DFT results

* monoclinic Cu₃Ga₂LaO₆ (C2/m): PBEsol (remark: doubtful: it relaxed to a cell whose proportions differ from the given one's by over 8%) formation energy -1.64 eV per atom
* InAl5N4As2 (R3): PBEsol static dielectric constant 12.8
* cubic Ca₆O₈Pt (Fm3̄m): r²SCAN (remark: without LO-TO splitting) highest zone-center phonon frequency 527 cm⁻¹
* TiNb2Al9 (Fmmm), at 5 GPa: PET-OMat-S (machine-learned potential) lowest optical phonon at the zone centre (negative if imaginary) 126.5 cm⁻¹
* trigonal O₆PtSrW (P312): LDA calculated band gap 1.85 eV
* tetragonal HgSTe₄Zn₄ (I4̄): MACE-MPA-0 (machine-learned potential) volume 28.8 Å³ per atom
* Zn2GaBiO6 (R3): HSE06 formation energy -1.30 eV per atom
* tetragonal InPd₇ (I4/mmm), uniaxial strain ε = +2% along [100]: HSE06 (remark: without LO-TO splitting) highest zone-center phonon frequency 209 cm⁻¹
* trigonal AlAsIn₃N₃ (P3m1): r²SCAN (remark: without LO-TO splitting) highest zone-center phonon frequency 692 cm⁻¹
* hexagonal OSe₅Ti₆ (P6̄2m): BEEF-vdW volume 16.2 Å³ per atom
* rhombohedral tin(II) telluride (SnTe) (R3̄m), +1.5% biaxial strain parallel to (0001): optB88-vdW energy relative to the unstrained cell 2.876 meV/atom, mean in-plane stress, positive in tension 0.842 GPa
* Ca2Ge2TeSe3 (Pm): GLLB-SC calculated band gap 2.25 eV
* monoclinic C₆NbTa₄Ti (C2/m): r2SCAN+SOC volume 11.0 Å³ per atom
* tetragonal Ba₂N₄TiZr (P4mm): HSE06 calculated smallest direct gap 1.956 eV
* orthorhombic In₂NP (Pmc2₁): PBEsol formation energy -0.01 eV per atom
* Na2BaSrP2 (P-4m2): r2SCAN+D3(BJ) static dielectric constant 9.8